Computed values

* amorphous gallium zinc oxide with an atomic Ga:Zn ratio of 5:1, O atom (bonded to 2 Ga and 1 Zn; 3.36 Å from the defect) at interstitial H (charge -1; as a hydroxyl; nearest metals Ga at 2.4 Å, Ga at 2.6 Å, Ga at 2.7 Å, Zn at 3.0 Å and Ga at 3.2 Å): LAK on r²SCAN geometries (remark: such values missed their lab check; a learned potential made the glass; metals trap two of the electrons; the sign means little, as η is near 1) quadrupole coupling C_Q of ¹⁷O -3.90 MHz
* diffusion of the pair of substitutional Ti and a vacancy on Si sites along the Σ11 (113)[1-10] symmetric tilt grain boundary in fluorite CoSi2: PBEsol (remark: not checked against measurements; a lower path may exist) migration barrier (along [1-10]) 3.05 eV, migration barrier (along [33-2]) 3.19 eV, migration barrier in the easiest direction minus the bulk's 1.09 eV, migration barrier in the easiest direction minus the bulk's, plus the segregation energy -1.79 eV
* the reaction CH3C(CH2)NC(CH2)NC(CH3)CH3* → CH3C(CH2)NC(CH2)NC(CH2)CH3* + H* on Al/Cu-terminated η2-CuAl(001) (axes b < c < a): harmonic transition-state theory on rev-vdW-DF2 (remark: this method missed its lab check on barriers) log10 of the forward rate constant in s⁻¹ (200 °C) 3.9, log10 of the forward rate constant in s⁻¹ (300 °C) 5.6, log10 of the forward rate constant in s⁻¹ (400 °C) 6.8, log10 of the backward rate constant in s⁻¹ (300 °C, per site at unit coverages) 5.0
* alpha-Al2O3 [R-3c], C on O's site next to Mg on Al's site, charge +1, atom: C with 2 O at 1.55 to 1.59 Å, 2 Al at 2.02 to 2.06 Å and 1 Mg at 2.13 Å, part of the defect: r²SCAN ΔSCF (remark: such values missed their lab check; less sure, as charge may have moved towards the hole) core-level C 1s binding-energy shift (relative to C on Al's site at charge +1) -5.77 eV, final-state (screening) part of the C 1s shift (relative to C on Al's site at charge +1) -0.35 eV
* gas-phase ion-pair formation e⁻ + AsMe2(NEt2) → AsMe(NEt2)⁺ + CH3⁻ + e⁻: B2GP-PLYP-D3(BJ)//ωB97X-D3(BJ) (remark: not checked against measurements) thermochemical threshold energy at 0 K 8.67 eV
* amorphous indium gallium oxide with an atomic In:Ga ratio of 1:5, O atom (bonded to 3 Ga at 1.88 to 2.01 Å), melt-quench model no. 3, without defects: r2SCAN (remark: such values missed their lab check; a learned potential made the glass) quadrupole coupling C_Q of ¹⁷O 3.92 MHz, field-gradient asymmetry η 0.18
* reaction Cu(dmap)2* → Cu(CH3N(CH3)CH2CH(CH2)O)(dmap)* + H* on Al-terminated θ-CuAl2(001) precovered with 1.6 dmap per nm², 1.83 nm² cell, dmap: 1-dimethylamino-2-propoxide: r²SCAN+rVV10//rev-vdW-DF2 (remark: the same calculation in rev-vdW-DF2 missed its lab check on clean surfaces' barriers; the surface itself rearranges; the layer rearranges into a higher form than its reference, and a lower one may exist; it binds differently on the clean surface) energy of the transition state less that on the clean surface, both relative to the gas 1.80 eV
* 4H-SiC, Rh-on-Si substitution, 4H polytype, charge -2, spin 3/2, on the hexagonal site of Si, about C3v symmetry, nucleus: C with 4 Si at 1.87 to 1.91 Å, 4.79 Å from the atom with the most spin, mean of 3 alike: r²SCAN on HSE06 geometries (remark: in a test radical the isotropic part was over 25% off the all-electron value) isotropic ¹³C hyperfine coupling a 3.87 MHz, axial ¹³C hyperfine coupling b (A∥ = a + 2b) 0.47 MHz
* Si2H6 on Ni/Si-terminated NiSi(111) with 6.9 preadsorbed Cl atoms/nm², supercell area of 1.16 nm²: rev-vdW-DF2 (remark: this method missed its lab check on clean surfaces) adsorption energy (negative if bound) -0.47 eV
* monoclinic HfO2(001) on amorphous SiO2, added Y atom (bonded to 6 O at 2.06 to 2.87 Å; 0.9 Å into the monoclinic HfO2 from the interface) at Y on Hf's site (charge -1; 0.9 Å into the monoclinic HfO2 from the interface) in a stack: HSE06 ΔSCF (remark: atoms' shifts narrowly missed their lab check; one small model of the interface) difference of the Y 3d binding energy from that of gaseous YF3 (the solid's counted from the valence band maximum of monoclinic HfO2, and the gas's from the vacuum level) -11.93 eV
* amorphous indium gallium oxide with an atomic In:Ga ratio of 2:1, O atom (bonded to 3 In; 3.32 Å from the defect) at an O vacancy (charge 0; the missing O was bonded to 1 In and 2 Ga; nearest metals In at 1.5 Å, Ga at 1.9 Å, In at 3.2 Å, Ga at 3.2 Å and Ga at 3.4 Å): r2SCAN (remark: such values missed their lab check; a learned potential made the glass; includes a lasting rearrangement of the glass) quadrupole coupling C_Q of ¹⁷O 5.28 MHz, field-gradient asymmetry η 0.34
* hydroxylated h-La2O3(0001) with 10.0 OH nm⁻², surface O atom (bonded to 2 La, and to Hf of the adsorbate; 0.2 Å below the adsorbate-free surface's top heavy atom) beside the adsorbed product of the step O-H* + Hf(NEtMe)4 → O-Hf(NEtMe)3* + HNEtMe, at a coverage of 0.83/nm²: r²SCAN on r²SCAN+rVV10 geometries (remark: one of several forms of this termination; the surface is metastable, as it has a lower form; the product may have lower forms; a little less sure, as it converged slowly) Bader charge of O (with the core hole, counting its charge) -0.79 e
* Si0.5Ge0.5(100) dimer row with OH on Si and H on Ge in every dimer, alternating side to side, band of the O-H stretch of OH bonded to Si (3 modes per cell) at the reacting site before the step O-H* + MoO2Cl2 → O-MoO2Cl* + HCl, 1.2 nm² surface cell: rev-vdW-DF2 (remark: not checked against measurements; one random arrangement of the alloy) infrared intensity (per cell, field normal to the surface) 38 km/mol
* hydroxylated (111)-oriented MgO slab with 13.1 bridged OH groups per nm², surface O atom (bonded to 2 H and 3 Mg; donating 2 H bonds to O; 0.3 Å above the adsorbate-free surface's top heavy atom) beside reacted WF6 (split into F5OW (with O from the slab, with no bond to the surface) and F (on Mg)), at a coverage of 1.09/nm²: PBEsol ΔSCF on r²SCAN+rVV10 geometries (remark: its lab check passed, but had no case like this; other products may be lower) core-level O 1s binding energy (from the vacuum level of the adsorbate-free surface, calibrated to one measured line) 536.29 eV, core-level O 1s binding-energy shift (relative to the substrate's own line) 3.92 eV
* GaN (10-10) slab, F-capped at every top Ga and H-capped at every top N, with 6.1 HF/nm² adsorbed, 0.99 nm² supercell: HSE06//r²SCAN+rVV10 (remark: a rebuilt layer, which a real surface needn't reach) shift of the vacuum level from the unmodified surface (against the potential deep in the slab) 0.75 eV
* a-In–Ga–Zn–O with cation ratio In:Ga:Zn = 2:1:3, O atom (neighbours Zn at 1.98 Å (which has 4 O), Zn at 1.98 Å (4 O), Zn at 2.09 Å (4 O), In at 2.10 Å (5 O); 2.54 Å from the defect) at an O vacancy (charge +2; the missing O was bonded to 1 In, 1 Ga and 2 Zn; nearest metals Zn at 2.1 Å, Zn at 2.3 Å, In at 2.4 Å, Ga at 2.4 Å and Zn at 3.3 Å): LAK on r²SCAN geometries (remark: such values missed their lab check; a learned potential made the glass) quadrupole coupling C_Q of ¹⁷O 3.80 MHz, field-gradient asymmetry η 0.61